First-principles data

Compound & Space group & System & Theory & Remark & Surface energy per unit area [J/m^2] \\
\hline
CaAl2Si6O16 & P1, #1 & (001) surface & r2SCAN & may be polar & 1.36 \\
Ta4Ni9Cu3 & Pmm2, #25 & (010) surface, spin polarization neglected & PBEsol & - & 2.79 \\